Calculated properties

Task: estimate the r2SCAN meta-GGA result for orthorhombic Cs2PtTe2 in No. 71 (remark: doubtful: it includes the strain energy of another functional's geometry).
Answer: formation energy from the elements -0.99 eV/atom

Task: estimate the MS1 result for cubic NbIr2Al in No. 225.
Answer: formation energy from the elements -0.55 eV/atom